TiTa$_3$Ni$_{12}$ (P4/mmm) by r²SCAN -> density 11.32 g/cm³, energy above competing phases 12 meV/atom, cohesive energy 5.63 eV/atom, states at Fermi level 0.40 per eV per atom
PbH$_6$C$_2$P$_2$O$_6$ (P6$_3$) by r2SCAN+rVV10 -> density 3.05 g/cm³, energy above competing phases 196 meV/atom, cohesive energy 4.43 eV/atom
Nb3VWReB4 (Pm) by r²SCAN -> density 10.55 g/cm³, energy above competing phases 41 meV/atom, cohesive energy 7.10 eV/atom, states at Fermi level 0.37 per eV per atom
ZrCuH (P4/nmm) by r²SCAN -> density 7.07 g/cm³, energy above competing phases 48 meV/atom, cohesive energy 4.33 eV/atom, states at Fermi level 0.30 per eV per atom
ordered In$_{0.5}$Ga$_{0.5}$N (Pmc2$_1$) by r2SCAN+rVV10 -> density 6.66 g/cm³, energy above competing phases 31 meV/atom, cohesive energy 4.22 eV/atom
Sc$_{24}$PoTe$_{12}$S$_{23}$ (Pmm2) by HSEsol -> density 4.00 g/cm³, energy above competing phases 37 meV/atom
TiGeO4 (P2/c) by r²SCAN -> density 5.27 g/cm³, energy above competing phases 30 meV/atom, cohesive energy 5.86 eV/atom
SrNiBN (P4/nmm) by r2SCAN+rVV10 -> density 5.46 g/cm³, energy above competing phases 21 meV/atom, cohesive energy 5.36 eV/atom, states at Fermi level 0.09 per eV per atom
Zr$_2$O$_3$ (P$\bar{3}$m1) by r²SCAN -> density 6.79 g/cm³, energy above competing phases 277 meV/atom, cohesive energy 7.11 eV/atom, states at Fermi level 0.34 per eV per atom
TiMnFe$_4$Si$_2$ (P4/mmm) by r²SCAN -> density 7.23 g/cm³, energy above competing phases 65 meV/atom, cohesive energy 4.82 eV/atom, states at Fermi level 0.55 per eV per atom
Cu2GaAlTe4 (Pmn21) by r2SCAN+rVV10 -> density 5.65 g/cm³, energy above competing phases 13 meV/atom, cohesive energy 3.48 eV/atom
PbMn15S16 (R-3m) by HSE -> density 4.40 g/cm³
Ba$_2$Mg$_3$Bi$_3$ (P6$_3$/mcm) by GGA-PBEsol -> density 5.84 g/cm³, states at Fermi level 0.38 per eV per atom
Zr$_3$O (P321) by r²SCAN -> density 6.67 g/cm³, energy above competing phases 64 meV/atom, cohesive energy 6.43 eV/atom, states at Fermi level 0.41 per eV per atom
ZnInAsSe (R3m) by r2SCAN+rVV10 -> density 5.44 g/cm³, energy above competing phases 49 meV/atom, cohesive energy 3.06 eV/atom
La$_7$Hf (Fm$\bar{3}$m) by DFT-LDA -> density 7.95 g/cm³, energy above competing phases 105 meV/atom, states at Fermi level 1.75 per eV per atom
ordered Ta$_{0.5}$Nb$_{1.5}$O$_3$ (R$\bar{3}$) by r²SCAN -> density 6.75 g/cm³, energy above competing phases -22 meV/atom, cohesive energy 7.07 eV/atom
KZr$_4$O$_3$ (R$\bar{3}$m) by r²SCAN -> density 5.75 g/cm³, energy above competing phases 129 meV/atom, cohesive energy 6.08 eV/atom, states at Fermi level 0.22 per eV per atom
CsOs$_{12}$Si$_{10}$Sb$_2$ (P4/mmm) by r²SCAN -> density 12.29 g/cm³, energy above competing phases 73 meV/atom, cohesive energy 6.28 eV/atom, states at Fermi level 0.35 per eV per atom
Ag2CuAl2V3O12 (C2/c) by r2SCAN+rVV10 -> density 4.84 g/cm³, energy above competing phases 33 meV/atom, cohesive energy 5.60 eV/atom
Cu3Al4PS6 (R3) by r²SCAN -> density 3.32 g/cm³, energy above competing phases -1 meV/atom, cohesive energy 4.31 eV/atom
CsTa16C8P4S8 (#187) by r²SCAN -> density 8.95 g/cm³, energy above competing phases -17 meV/atom, cohesive energy 7.13 eV/atom, states at Fermi level 0.25 per eV per atom
Ti$_5$Ga$_2$C$_3$ (R$\bar{3}$m) by r²SCAN -> density 5.32 g/cm³, energy above competing phases 0 meV/atom, cohesive energy 6.09 eV/atom, states at Fermi level 0.29 per eV per atom
Cs$_2$PaO$_3$ (Cmcm) by r2SCAN+rVV10 -> density 6.23 g/cm³, energy above competing phases 151 meV/atom, cohesive energy 5.47 eV/atom
ZnTiN$_2$ (P$\bar{4}$m2) by r²SCAN -> density 4.92 g/cm³, energy above competing phases 22 meV/atom, cohesive energy 4.98 eV/atom
BiPtTe (P$\bar{3}$m1) by r²SCAN -> density 11.00 g/cm³, energy above competing phases 20 meV/atom, cohesive energy 3.76 eV/atom, states at Fermi level 0.41 per eV per atom; vs lab value: BiPtTe (maslovite, Pa-3): density = 11.81 g/cm³ (calculated from X-ray cell)
Ru$_2$PtZn$_2$Ga$_4$ (I4/mmm) by r²SCAN -> density 10.58 g/cm³, cohesive energy 3.97 eV/atom, states at Fermi level 0.334 per eV per atom
YCuF$_4$ (I4$_1$/a) by r²SCAN -> density 4.81 g/cm³, energy above competing phases 151 meV/atom, cohesive energy 5.20 eV/atom
Fe$_3$CoGa (Cm) by r²SCAN -> density 8.23 g/cm³, energy above competing phases 57 meV/atom, cohesive energy 4.43 eV/atom, states at Fermi level 0.44 per eV per atom
ThNi$_3$ (Cmcm) by r2SCAN+rVV10 -> density 11.09 g/cm³, cohesive energy 5.55 eV/atom, states at Fermi level 0.94 per eV per atom
Hf$_3$Pt$_2$CuInSn$_2$ (P3m1) by r²SCAN -> density 11.93 g/cm³, energy above competing phases 17 meV/atom, cohesive energy 5.60 eV/atom
Sc2S3 (Fddd) by r²SCAN -> density 2.89 g/cm³, energy above competing phases -126 meV/atom, cohesive energy 5.58 eV/atom; vs lab value: density = 2.91 g/cm³, cohesive energy = 5.71 eV per atom (heats of formation)